Calculated properties

compound; case; method; remark; desorption energy of the etch product [eV]
NiCl2(10-14); reaction NiH2* → Ni vacancy + NiH2(g) at a top Ni atom (originally bonded to 5 Cl), 1.44 nm² cell; rev-vdW-DF2//r²SCAN+rVV10; "not checked against measurements; another spin state is close in energy; includes a rearrangement of the surface; its electronic state is in doubt"; 3.87